Computed values

At the r2SCAN ΔSCF on HSE06 geometries level, an O atom (bonded to 3 Si at 1.75 to 1.83 Å; 4.5 Å from the defect's centre; 3.3 Å into the amorphous SiO2 from the interface at the Si face (0001) of 4H-SiC) at an O vacancy (charge +2; 5.4 Å into the amorphous SiO2 from the interface at the Si face (0001) of 4H-SiC) in a stack of nitrided SiO2 on the polar faces of 4H-SiC (remark: atoms' shifts narrowly missed their lab check; one small model of the interface; atoms move off their sites) shows an O 1s core-level shift with respect to the mean binding energy in the interior of a-SiO2 without the defect of 2.73 eV. According to r2SCAN ΔSCF, an O atom (neighbours Zn at 1.99 Å (which has 4 O), Zn at 2.08 Å (4 O), In at 2.10 Å (5 O), In at 2.19 Å (6 O)) in underdense amorphous InGaZnO4 of density 5.24 g/cm³ (defect-free, quenched sample 6) (remark: not checked against measurements; a learned potential made the glass) has a ΔBE(O 1s) relative to the O mean in the defect-free film of -0.10 eV. According to r2SCAN ΔSCF on HSE06 geometries, an O atom (bonded to 2 Si at 1.61 to 1.62 Å with an angle of 130°; 6.2 Å into the amorphous SiO2 from the interface at the N face (000-1) of Al0.25Ga0.75N) in a stack of Al0.25Ga0.75N/SiO2 heterostructure formed on the polar surfaces of Al0.25Ga0.75N (remark: atoms' shifts narrowly missed their lab check; one small model of the interface) has an EB − ⟨EB⟩ for O 1s (average taken inside the amorphous SiO2) of -0.03 eV. According to RPBE ΔSCF on r2SCAN+rVV10 geometries, an O atom (bonded to S) of intact adsorbed MeSO3H on adsorbate-free Cu (111) facet (coverage 1.14 per nm²) (remark: not checked against measurements) has a core-level O 1s binding-energy shift (relative to O bonded to S in gaseous MeSO3H, after adding the adsorbate-free surface's work function) of -1.53 eV. At the HSE06 ΔSCF on r2SCAN geometries level, an O atom (of a hydroxyl; neighbours Ga at 1.92 Å (which has 4 O), Zn at 2.08 Å (4 O), Zn at 2.22 Å (5 O); H at 0.970 Å; 0.97 Å from the defect) at interstitial H (charge +1; as a hydroxyl; nearest metals Ga at 2.4 Å, Zn at 2.5 Å, Zn at 2.6 Å, Ga at 2.8 Å and Zn at 3.1 Å) in amorphous Ga-Zn oxide (Ga:Zn = 1:2) (remark: a learned potential made the glass; without the cell's charged background, about 0.2 eV higher per unit of positive charge) shows a ΔBE(O 1s) relative to the O mean in the defect-free film of 2.43 eV. According to HSE06 ΔSCF on r2SCAN geometries, an O atom (neighbours Ga at 1.80 Å (which has 4 O), Ga at 1.85 Å (4 O), Zn at 2.00 Å (4 O); 3.36 Å from the defect) at an O vacancy (charge +2; the missing O was bonded to 2 Ga and 1 Zn; nearest metals Zn at 2.6 Å, Ga at 2.9 Å, Ga at 3.0 Å, Ga at 3.1 Å and Ga at 3.2 Å) in amorphous Ga-Zn oxide (Ga:Zn = 2:1) (remark: not checked against measurements; a learned potential made the glass; without the cell's charged background, about 0.2 eV higher per unit of positive charge) has a ΔBE(O 1s) relative to the O mean in the defect-free film of 0.12 eV. At the HSE06 ΔSCF on r2SCAN geometries level, Ge-site Al in α-quartz GeO2 (space group P3_121) (charge -1, atom: O with 1 Ge at 1.71 Å and 1 Al at 1.75 Å, 1.8 Å from the defect) (remark: such values missed their lab check) shows an O 1s core-level shift (CLS) referenced to the ideal bulk crystal of -1.72 eV. According to HSE06 ΔSCF on r2SCAN+rVV10 geometries, an O atom (bonded to C, and to Hf of the surface) of intact adsorbed EtCOOH on amorphous HfO2 surface with OH at an areal density of 6.7 nm⁻² (coverage 0.84 per nm²) (remark: not checked against measurements; one small patch, and a learned potential made the glass) has a core-level O 1s binding-energy shift (relative to O bonded to C in gaseous EtCOOH) of -0.73 eV.